First-principles data

Crystal, Case, Functional, Remark, "Vacuum-level step change ΔΔE_vac (doped minus undoped, positive minus negative side of the polarisation) [eV]"
free-standing (111) slab of polar orthorhombic (Pca21) Hf0.5Zr0.5O2 with 6 cation layers, "polar axis c, Hf and Zr in alternate planes, with 1 × (OH⁻ added on the positive face and H⁺ added on the negative face), doped with 1 Si for Hf per 45 Å² cell, dopants in the outermost cation layer at the polarization's positive face", LDA on r²SCAN+rVV10 geometries, not checked against measurements; sensitive to the arrangement of H, -0.27